| Crystal | Space group | System | Functional | Remark | Result |
|---|---|---|---|---|---|
| Sc2Se3O9 | P6_3/m, #176 | electron transport | HSE06+SOC | - | maximum power factor divided by relaxation time at room temperature 5.2 ×10¹⁰ W/(m K² s); maximum power factor divided by relaxation time at 600 K 12 ×10¹⁰ W/(m K² s); maximum power factor divided by relaxation time at 900 K 15 ×10¹⁰ W/(m K² s) |
| Rh2BaSi9 | C2/c, #15 | - | r²SCAN+SOC | The undoped crystal's own electrons and holes change the coefficient by 10 μV/K or more up to 10¹⁹ per cm³ at 300 K, up to 10²⁰ at 600 K and up to 10²⁰ at 900 K, and the second set's often at heavier doping and lower temperature too. Those values hang on the gap, and on giving electrons and holes the same relaxation time. HSE06 gives these bands a gap of 0.33 eV | electrical conductivity per relaxation time σ/τ of the undoped material at room temperature 0.22 ×10¹⁸ per Ω m s; electrical conductivity per relaxation time σ/τ of the undoped material at 600 K 2.2 ×10¹⁸ per Ω m s; electrical conductivity per relaxation time σ/τ of the undoped material at 900 K 5.6 ×10¹⁸ per Ω m s |
| TiNb4Mn5 | P4/mmm | - | r²SCAN | - | maximum phonon energy 42 meV |
| ZnIn3AsTe4 | P1 | - | r²SCAN+rVV10 and r²SCAN | - | maximum e33 over all directions 0.18 C m⁻²; longitudinal piezoelectric d constant maximised over direction 3.1 pC/N; highest shear-mode piezoelectric charge coefficient 4.9 pC/N; unsigned hydrostatic piezo coefficient dh 1.2 pC/N; longitudinal g_max 28.7 mV m/N; maximum k_t² 0.4 % |
| ULa6O12 | R-3, #148 | electron transport | r²SCAN+SOC | The electrons are so heavy that they may hop rather than move in bands, which the calculation assumes | 300 K Seebeck coefficient when doped to 1e+18 carriers per cubic centimeter -746 uV/K; 300 K Seebeck coefficient when doped to 1e+19 carriers per cubic centimeter -547 uV/K; 300 K Seebeck coefficient when doped to 1e+20 carriers per cubic centimeter -348 uV/K; 300 K Seebeck coefficient when doped to 1e+21 carriers per cubic centimeter -137 uV/K |
| CuYSrSeS2 | Cmcm, #63 | - | r²SCAN | without LO-TO splitting | highest Γ-point phonon frequency 285 cm⁻¹ |
| CdInSbS | R3m | - | r²SCAN+rVV10 | - | one-dimensional r.m.s. amplitude of vibration of cadmium atoms at 298 K 0.143 Å; one-dimensional r.m.s. amplitude of vibration of indium atoms at 298 K 0.133 Å; one-dimensional r.m.s. amplitude of vibration of antimony atoms at 298 K 0.126 Å; one-dimensional r.m.s. amplitude of vibration of sulfur atoms at 298 K 0.122 Å |
| MnGeSe3 | R-3, #148 | at 300 kelvin | r²SCAN+rVV10 | - | median mean free path of heat-carrying phonons 36 nm; median vg of heat-carrying phonons 2.0 km s⁻¹; median τ of heat-carrying phonons 15 ps |
| Lu2SrO4 | Fd-3m, #227 | - | r²SCAN | - | one-dimensional r.m.s. amplitude of vibration of strontium atoms at 0 K 0.038 Å; one-dimensional r.m.s. amplitude of vibration of lutetium atoms at 0 K 0.030 Å; one-dimensional r.m.s. amplitude of vibration of oxygen atoms at 0 K 0.055 Å |
| AlIrRuTi | F-43m, #216 | at 600 kelvin | r²SCAN | - | ω at 50% κph accumulation 94 cm⁻¹; ω at 90% κph accumulation 261 cm⁻¹ |
| CaB5O7F3 | Cmc2_1, #36 | hole-type charge carriers | r²SCAN+SOC | - | 900 K Seebeck coefficient when doped to 1e+18 carriers per cubic centimeter 803 uV/K; 900 K Seebeck coefficient when doped to 1e+19 carriers per cubic centimeter 604 uV/K; 900 K Seebeck coefficient when doped to 1e+20 carriers per cubic centimeter 406 uV/K; 900 K Seebeck coefficient when doped to 1e+21 carriers per cubic centimeter 209 uV/K |
| tetragonal WO3 | P4/ncc, #130 | hole-type charge carriers | r²SCAN+SOC | The undoped crystal's own electrons and holes change the coefficient by 10 μV/K or more up to 10¹⁸ per cm³ at 900 K, and the second set's often at heavier doping and lower temperature too. Those values hang on the gap, and on giving electrons and holes the same relaxation time. r2SCAN usually makes a gap too narrow. HSE06 gives these bands a gap of 2.33 eV | maximum power factor divided by relaxation time at room temperature 45 ×10¹⁰ W/(m K² s); maximum power factor divided by relaxation time at 600 K 75 ×10¹⁰ W/(m K² s); maximum power factor divided by relaxation time at 900 K 90 ×10¹⁰ W/(m K² s) |